Computed values

IrRhTaTi (space group I-4m2) by r2SCAN meta-GGA → colour parameter L* 79, CIELAB a* -4, CIE b* -1, chroma C* 4
Pd2BaP4 (space group I4/mmm) by r2SCAN meta-GGA → colour parameter L* 67, CIELAB a* -2, CIE b* 11, chroma C* 11
GaCuY2Ge2 (space group Pmm2) by r2SCAN meta-GGA → colour parameter L* 75, CIELAB a* 2, CIE b* 6, chroma C* 7
GaMnTaC (space group P6_3mc) by r2SCAN meta-GGA → colour parameter L* 77, CIELAB a* 0.00, CIE b* 2, chroma C* 2
Pt9NbY2 (space group P4/mmm) by r2SCAN meta-GGA → colour parameter L* 82, CIELAB a* 0.00, CIE b* 0.00, chroma C* 1
Ca8Pd2Au3 (space group Cmmm) by r2SCAN meta-GGA → colour parameter L* 85, CIELAB a* 0.00, CIE b* 10, chroma C* 10
CrNbB (space group Pnma) by r2SCAN meta-GGA → colour parameter L* 79, CIELAB a* -1, CIE b* 2, chroma C* 2
InAg5 (space group C2/m) by r2SCAN meta-GGA → colour parameter L* 90, CIELAB a* 4, CIE b* 8, chroma C* 9